| Crystal | Symmetry | Theory | Electronic density of states near the Fermi level (within about 0.4 eV) [states/eV per atom] |
|---|---|---|---|
| Mg₁₇La₂ | P6₃/mmc, no. 194 | PBE | 0.467 |